Simulation summary

Formula	System	Method	Remark	Result
O vacancy with added H and OH near the interface of SiO2 on Si(001) (model 2)	0.8 angstroms inside the silicon from interface 1	r2SCAN	one site in one model; a metastable level in HSE06; a lower structure may be missing; the same calculation in HSE06 missed its lab check	+2/+1 CTL with respect to the VBM of Si 0.02 eV
an O vacancy with added 2 H near the interface of La-doped HfO2/SiO2 on Si(001)	0.2 Å into the amorphous HfO2 from interface 2, the first interface of SiO2 with HfO2	TASK	one site in one model; one charge is only metastable; the same calculation in HSE06 missed its lab check	+2/+1 CTL with respect to the VBM of Si 2.02 eV; +1/0 CTL with respect to the VBM of Si -1.01 eV